Simulation summary

GGA-PBEsol run on Ir(111), with a quarter layer of O in fcc hollows (2×2), band of the antisymmetric Ir-O stretch of O bonded to three Ir (8 modes per cell), 1.0 nm² cell finished: average length of the bonds undergoing the stretching vibration = 2.036 angstrom